First-principles data

Q: What does r2SCAN, from the Fermi surface give for Y2AlGe2 in Immm?
A: The mean plasma frequency is 4.33 eV.